Crystal; Symmetry; Functional; Magnetic moment [μB per atom]
tr6-calcium digermanide; -; r2SCAN+rVV10; 0.00
KHg2; P6/mmm, No. 191; r2SCAN meta-GGA; 0.00
luzonite Cu3AsS4; -; HSEsol; 0.00
SrCaCu2P2; P-3m1, No. 164; HSE06 hybrid DFT; 0.00